First-principles data

PBEsol+D3 gives HP3-SiS₂ a relative total energy (Ibam phase taken as zero) of -39.14 meV atom⁻¹.
PBE+D3(BJ) predicts that BeCl2 (P-3m1) has a relative total energy (Ibam phase taken as zero) of 224.1 meV atom⁻¹.
PET-OMat-S (machine-learned potential) predicts that Se2 Si1 (P-3m1) (remark: doubtful: it includes the strain energy of another functional's geometry) has a relative total energy (Ibam phase taken as zero) of 123.2 meV atom⁻¹.
PBEsol gives O3 Si1 Zn1 (Ibam) (C2/c before relaxation) a relative total energy (Ibam phase taken as zero) of -0.010 meV atom⁻¹.
SevenNet-l3i5+D3(BJ) (machine-learned potential) gives high-temperature clinoenstatite (MgSiO₃) (C2/c) a relative total energy (Ibam phase taken as zero) of -75.80 meV atom⁻¹.